First-principles data

At the binary-encounter-Bethe (BEB) theory on G0W0 levels//ωB97X-D3(BJ) level, gaseous Ge(CH2tBu)Cl3 (name: trichloro(neopentyl)germane) (remark: not checked against measurements) shows a total electron ionization cross section at 12 eV of 0.207 Å², a total electron ionization cross section at 15 eV of 3.13 Å², a total electron ionization cross section at 20 eV of 9.67 Å², a total electron ionization cross section at 30 eV of 18.9 Å², a total electron ionization cross section at 50 eV of 26.1 Å² and a total electron ionization cross section at 70 eV of 27.3 Å². At the binary-encounter-Bethe (BEB) theory on G0W0 levels//ωB97X-D3(BJ) level, gaseous PdF2 (name: palladium difluoride) (remark: not checked against measurements; a ground state's spin is unsure) shows a total electron ionization cross section at 12 eV of 0.00827 Å², a total electron ionization cross section at 15 eV of 0.445 Å², a total electron ionization cross section at 20 eV of 1.96 Å², a total electron ionization cross section at 30 eV of 4.29 Å², a total electron ionization cross section at 50 eV of 6.55 Å² and a total electron ionization cross section at 70 eV of 7.42 Å². According to binary-encounter-Bethe (BEB) theory on G0W0 levels//ωB97X-D3(BJ), gaseous CHF2CH2 (name: 2,2-difluoroethyl radical) (remark: not checked against measurements) has a total electron ionization cross section at 12 eV of 0.0931 Å², a total electron ionization cross section at 15 eV of 0.329 Å², a total electron ionization cross section at 20 eV of 1.37 Å², a total electron ionization cross section at 30 eV of 3.56 Å², a total electron ionization cross section at 50 eV of 5.84 Å² and a total electron ionization cross section at 70 eV of 6.68 Å². According to binary-encounter-Bethe (BEB) theory on G0W0 levels//ωB97X-D3(BJ), gaseous IrO2Cl (name: chlorodioxoiridium) (remark: not checked against measurements) has a total electron ionization cross section at 12 eV of 0.169 Å², a total electron ionization cross section at 15 eV of 1.13 Å², a total electron ionization cross section at 20 eV of 3.52 Å², a total electron ionization cross section at 30 eV of 7.02 Å², a total electron ionization cross section at 50 eV of 10.2 Å² and a total electron ionization cross section at 70 eV of 11.1 Å². According to binary-encounter-Bethe (BEB) theory on Hartree-Fock orbitals with an ωB97M-V threshold, gaseous FeH(CO) (name: carbonylhydridoiron) (remark: not checked against measurements) has a total electron ionization cross section at 12 eV of 0.472 Å² and a total electron ionization cross section at 15 eV of 1.13 Å². At the binary-encounter-Bethe (BEB) theory on G0W0 levels//ωB97X-D3(BJ) level, gaseous PtOBr (name: bromooxoplatinum) (remark: not checked against measurements; a ground state's spin is unsure; spin-contaminated) shows a total electron ionization cross section at 12 eV of 0.399 Å², a total electron ionization cross section at 15 eV of 1.89 Å², a total electron ionization cross section at 20 eV of 4.51 Å², a total electron ionization cross section at 30 eV of 7.94 Å², a total electron ionization cross section at 50 eV of 10.7 Å² and a total electron ionization cross section at 70 eV of 11.3 Å². At the binary-encounter-Bethe (BEB) theory on G0W0 levels//ωB97X-D3(BJ) level, gaseous CoFCl (name: chlorofluorocobalt) (remark: not checked against measurements) shows a total electron ionization cross section at 12 eV of 0.0397 Å², a total electron ionization cross section at 15 eV of 0.651 Å², a total electron ionization cross section at 20 eV of 2.12 Å², a total electron ionization cross section at 30 eV of 4.30 Å², a total electron ionization cross section at 50 eV of 6.45 Å² and a total electron ionization cross section at 70 eV of 7.22 Å². At the binary-encounter-Bethe (BEB) theory on G0W0 levels//ωB97X-D3(BJ) level, gaseous NbF4(NEtMe) (name: (ethylmethylamido)tetrafluoroniobium) (remark: not checked against measurements) shows a total electron ionization cross section at 12 eV of 0.165 Å², a total electron ionization cross section at 15 eV of 0.855 Å², a total electron ionization cross section at 20 eV of 4.39 Å², a total electron ionization cross section at 30 eV of 10.5 Å², a total electron ionization cross section at 50 eV of 16.3 Å² and a total electron ionization cross section at 70 eV of 18.4 Å².